Task: estimate the r2SCAN+rVV10 result for monoclinic Mo6PdTe6 (C2).
Answer: volume 25 Å³/atom